Formula	Space group	System	Theory	Result	lab value
RuPt intermetallic	P-6m2, no. 187	P = 4 GPa	SCAN	density of states within about 0.2 eV of the Fermi level 1.295 states/eV per atom; mean Fermi velocity 3.781 10⁵ m/s	-
indium gallium arsenide (In2Ga3As5)	I-4m2, no. 119	+2.25% uniaxial deformation along [110], cell otherwise fixed	rev-vdW-DF2	theoretical band gap 0.0 eV	Ga0.6In0.4As (alloy, F-43m): band gap 0.9 eV (polycrystal, direct, n-type, extrapolated to 0 K, optical absorption)